| compound | system | theory | remark | result |
|---|---|---|---|---|
| wurtzite GaN | Ca-Be pair (Ca_Ga–Be_Ga), spin magnetic moments of 1 and 0 μB in charge states +1 and 0, respectively | HISS | such values missed their lab check | E(q = +1, R_eq of q = 0) − E(q = +1, R_eq of q = +1) 1.13 eV; Huang–Rhys factor on the q = +1 potential energy surface, starting from the q = 0 structure 21; effective harmonic phonon energy of the q = +1 potential energy curve in the +1/0 configuration coordinate diagram 50 meV; E(q = 0, R_eq of q = +1) − E(q = 0, R_eq of q = 0) 1.21 eV; Huang–Rhys factor on the q = 0 potential energy surface, starting from the q = +1 structure 24; effective harmonic phonon energy of the q = 0 potential energy curve in the +1/0 configuration coordinate diagram 47 meV |
| bare Mo(110) | ordered monolayer of the carboxylic acid C12H24O3 (R-COOH → RCOO* + ½ H2, R = 11-hydroxyundecyl), 4.77 molecules per nm², 1 per cell | optB88-vdW on rev-vdW-DF2 geometries | this kind of calculation missed its lab check; such changes were mostly too negative; noisy by about 0.05 eV; a carboxylate has bent over, and binds through its carbon too | Φ_coated − Φ_uncoated -0.23 eV |
| amorphous In-Ga-Zn oxide (In:Ga:Zn = 1:1:2) | O atom (bonded to 2 Ga and 1 Zn; 3.54 Å from the defect) at an O vacancy (charge +2; the missing O was bonded to 1 Ga and 3 Zn; nearest metals Zn at 2.1 Å, Zn at 2.3 Å, Ga at 2.9 Å, Zn at 2.9 Å and Zn at 3.4 Å) | DFT (r2SCAN) | such values missed their lab check; a learned potential made the glass | electric quadrupole coupling constant C_Q of the O-17 nucleus 4.63 MHz; quadrupolar asymmetry 0.63 |
| gaseous GeCl3(Me-amd) | name: trichloro(N,N'-dimethylacetamidinato)germane | binary-encounter-Bethe (BEB) theory on G0W0 levels//ωB97X-D3(BJ) | not checked against measurements | electron energy E_max at peak ionization cross section 71 eV |
| gallium zinc oxide (amorphous, 5 Ga per 1 Zn) | O atom (bonded to 2 Ga and 1 Zn at 1.80 to 2.13 Å), quenched structure 4, no defects | HSE06 on r2SCAN geometries | such values missed their lab check; a learned potential made the glass | electric quadrupole coupling constant C_Q of the O-17 nucleus 6.00 MHz |
| slab of Pca2_1 Hf0.5Zr0.5O2(001) in contact on both sides with the Si face of short-circuited CoSi2(001) electrodes | 8 cation planes thick, ordered alloy, fluorite-type CoSi2 strained to fit the film, abrupt single-domain model, polarization counted from cubic fluorite, with 1/2 O added and 1/2 H added for each outermost cation at its top interface, polarized away from the top interface, planes counted from the interface that the polarization points away from | r2SCAN+rVV10 | not checked against measurements; the electrode is strained by up to 5.1%; an electrode reconstructed | out-of-plane polar cation–anion displacement δ_z in cation plane 1 0.17 Å; out-of-plane polar cation–anion displacement δ_z in cation plane 2 0.23 Å; out-of-plane polar cation–anion displacement δ_z in cation plane 3 0.25 Å; out-of-plane polar cation–anion displacement δ_z in cation plane 4 0.25 Å; out-of-plane polar cation–anion displacement δ_z in cation plane 5 0.25 Å; out-of-plane polar cation–anion displacement δ_z in cation plane 6 0.26 Å |
| the reaction CH3NH2* → CH3* + NH2* on Al-terminated D023-ZrAl3(110) | - | rev-vdW-DF2 | - | r(C···N) of the scissile bond in the transition structure 2.25 Å; TS imaginary mode frequency with a frozen slab (absolute value) 584 cm^-1; q_ads(TS), net Bader charge -0.60 e; E_ZPE(TS) − E_ZPE(IS) -0.20 eV |
| intermediate minimum on the potential energy surface for the gas-phase ligand exchange IrCl3 + SiH(CH3)3 → IrHCl2 + SiCl(CH3)3 | triplet, whose only reacting bonds are the old Ir-Cl and the new Ir-H | ωB97X-D3(BJ) | - | r(Ir–Cl) of the scissile bond 2.25 Å; Ir-Cl Mayer bond order (bond broken by the reaction) 0.93; r(Si–H) of the scissile bond 2.08 Å; Si-H Mayer bond order (bond broken by the reaction) 0.18; distance between the Ir and H atoms that become bonded in the reaction 1.57 Å; Mayer bond order of the new Ir–H bond made by the reaction 0.72 |